Calculations on the reaction Zr(NMe2)4 → C8H23N4Zr* + H* (by C-H scission; Zr(NMe2)4 = tetrakis(dimethylamido)zirconium) on clean Cu(111) (0.88 nm² cell) with r²SCAN+rVV10 (remark: crowded by its periodic images) yield a dTS(C–H) of the bond cleaved in the reaction of 1.68 Å, a lower bound for the imaginary normal-mode frequency of the first-order saddle point of 754 1/cm and a ΔZPE‡ relative to the separated reactants of -0.14 eV.